Simulation summary

According to r2SCAN+rVV10, a free-standing (-111) film of 6 cation layers cut from monoclinic (P21/c) HfO2 (bare, doped with 1 Mg for Hf and 1 O vacancy per 44 Å² cell, dopants in the middle layers) (remark: not checked against measurements) has a mean effective co-ordination number of magnesium of 5.8, an average bond length around magnesium of 2.122 Å, a mean QTAIM charge of Mg of 1.70 e, a d<sub>min</sub>(Mg–V_O) of 2.19 Å and a mean Δ(bond vector) far from dopants of 0.04 Å.